PtSSe in Pm, sheet, 1 layer; r2SCAN+D3(BJ); electron affinity 4.48 eV
tetragonal MoSc2O6 in P42/mnm, #136, (001) slab, 18.5 Å film; SCAN+rVV10; electron affinity 2.50 eV
tetragonal C3A in I4/mmm, #139, (101) slab, 3.6 Å film; r²SCAN; electron affinity 1.92 eV
tetragonal SiSn in P4322, #95, (001) slab, 7.4 Å film, hydrogen-capped; LAK; electron affinity 3.39 eV
ramsdellite-type titania, (100) slab, 14.1 Å film; PBEsol; electron affinity 5.28 eV; vs experiment: TiO2 (rutile, P42/mnm): electron affinity = 3.9 eV (approximate)
cubic RhZrAs in F-43m, #216, (110) slab, 4.3 Å film; HSE06; electron affinity 3.23 eV
monoclinic TiInTlF6 in Cm, #8, (010) slab, 12.1 Å film; HISS; electron affinity 3.35 eV
In3GaTe2Se2 in Pm, sheet, 2 layers; r2SCAN+D3(BJ) (remark: doubtful); electron affinity 4.42 eV
monoclinic Al2Ga3P2Sb3 in Cm, #8, (010) slab, 4.1 Å film; PBEsol; electron affinity 3.77 eV
SnZrHfS6, Ti substitutional on Sn (Ti_{Sn}) in a sheet, 1 in 4; r2SCAN+rVV10; electron affinity 5.80 eV
lithium chloride, (110) film, about 12 Å thick, with Ag for the outermost Li; LDA; electron affinity 4.41 eV
monoclinic LiH2N in C2/c, #15, sheet, 1 layer; HISS; electron affinity 0.98 eV